Formula  Symmetry  Case  Method  Remark  Result
PdNi2P(100) surface  I-4  NSP calculation  r2SCAN  -  work function Φ 4.77 eV
GaBeCuSe3  Cm  -  r2SCAN+rVV10  the crystal is unstable  energy released on O2 uptake 8.62 eV per molecule